Simulation summary

free-standing ZrO2 slab (parent phase: polar orthorhombic Pca21, orientation: (001), cation layers: 6), polar axis c, 1×2 cell, with 2 × (OH⁻ added on the positive face and H⁺ added on the negative face), doped with 1 Nb for Zr and 1 N for O per 53 Å² cell, dopants in the outermost cation layer at the polarization's negative face by r2SCAN+rVV10 (remark: not checked against measurements) -> solution energy (taking up monoclinic NbON and giving off monoclinic ZrO2) -0.714 eV per Nb